DFT results

Calculations on a (11-20) slab of AgMg in R-3m, rhombohedral (thickness t = 4.5 Å) with BLYP yield a near-Fermi-level density of states (DOS, window half-width ≈ 0.2 eV) of 0.388 states/eV per atom.
Calculations on the (010) surface of Ge2N2O in Cmc21 (5.8 Å film) with WC yield a computed Eg of 1.40 eV.
Calculations on the Va(V)⁰ defect in FeMnV2 in P4/mmm, tetragonal (cell size N_atoms = 32) with DFT-r2SCAN (remark: doubtful) yield a near-Fermi-level density of states (DOS, window half-width ≈ 0.4 eV) of 0.663 states/eV per atom, a DOS spin polarization near EF of 14.82 %, a total magnetic moment per cell of 8.194 Bohr magnetons and a maximum spin magnetic moment on a single atom of 2.369 Bohr magnetons.
With DFT-r2SCAN, we obtain for Sn2CGe in P63mc, hexagonal (remark: doubtful: it includes the strain energy of another functional's geometry) a ΔHf of 0.65 eV atom⁻¹.